Calculations on orthorhombic FeZrP (space group Pnma, orthorhombic) with LDA yield a V/N of 13.4 Å^3/atom.